Na₃TaO₈ in I-42m by MACE-MPA-0 (machine-learned potential) (remark: doubtful: it relaxed to a cell whose proportions differ from the given one's by over 8%) → V/N 13.4 A^3/atom
ordered Ge₀.₅Si₀.₅S₂ in I-4, -1.5% uniaxial strain along [001] by PET-OMat-S (machine-learned potential) → lowest ω_opt(Γ) (< 0 if imaginary) 95.26 cm^-1
NiAg in Cmmm by PBEsol → ⟨v_F⟩ 2.990 10⁵ m/s, largest single-site spin moment (m_max) 0.219 Bohr magnetons
ZnSbAsO in P4/nmm, at 6 GPa by PBEsol → D(E) averaged from about 0.2 eV below to about 0.2 eV above E_F 0.106 states/eV per atom